DFT results

crystal, space group, system, observed, functional, remark, result
PtSi₂, Fm3̄m, -, -, r²SCAN, -, average volume per atom 16 A^3/atom
Hg₂MgZn₃S₆, Cm, under +6.75% shear between [001] and [010], -, r2SCAN+D3(BJ), -, calculated minimum direct band gap 1.183 eV
Al₂NP, P3m1, "(0001) biaxial strain, ε = -1%", -, r2SCANh, -, calculated minimum direct band gap 0.611 eV
Fe8Ga2AlZn, P-1, -, -, r2SCAN+rVV10, -, net spin moment 1.6 μB/atom
Ca₂Al₂Se₅, P3̄m1, "under biaxial strain of +1.5% in the (0001) plane, other dimensions fixed", -, HSE06+D3, without LO-TO splitting, top zone-centre optical mode 469 cm-1
PtNi₃O₆, R3, -, -, PBEsol+SOC, -, calculated minimum direct band gap 0.366 eV
Ga₂AlPSb₂, P3m1, "(101̄0) biaxial strain, ε = +2%", -, HISS, doubtful, calculated minimum direct band gap 0.224 eV
Y3PdZn2, P-3m1, -, -, HSE, -, DOS within ~0.2 eV of EF 0.466 states/eV per atom
ZnNiO2, Pmmm, -, -, r²SCAN, -, average volume per atom 9 A^3/atom
alpha-silicon nitride, -, under +4.5% shear between [0001] and [112̄0], "unstrained Si3N4 (α, P31c): static permittivity 7.68 (CVD, at 35 GHz, density 3.15 g/cm3)", r²SCAN, -, εs 8
YIn2Ga2N5, Imm2, -, -, GGA-PBEsol, doubtful, εs 13
ruthenium monoboride (RuB), P6₃/mmc, -, -, r²SCAN, -, DOS within ~0.2 eV of EF 0.238 states/eV per atom; Fermi-surface average of vF 7.172 10⁵ m/s; isotropic shear modulus μ (Hill approximation) 220.2 GPa; E_VRH 537.4 GPa; relative total energy (P6̄m2 phase taken as zero) 68.64 meV atom⁻¹; ν_VRH 0.221
Sc₂InGaN₄, Amm2, -, -, GGA-PBEsol, -, average volume per atom 14 A^3/atom
cubic boron arsenide, F4̄3m, -, -, r²SCAN, -, formation enthalpy -0.1 eV per atom
Mg₂HgSTe₂, Imm2, -, -, MACE-MPA-0 (machine-learned potential), -, formation enthalpy -0.7 eV per atom
silicon carbide (SiC), Imm2, "(100) biaxial strain, ε = +1.6%", "unstrained SiC (4H, P63mc): thermal conductivity 4.9 W/(cm K) (298 K, high purity)", r²SCAN, -, lowest zone-center optical phonon frequency (negative if imaginary) 274.7 cm-1; Tr(κL)/3 at room temperature 186.5 W/mK; isotropic average of the lattice thermal conductivity tensor at room temperature in the absence of isotopic disorder 203.6 W/mK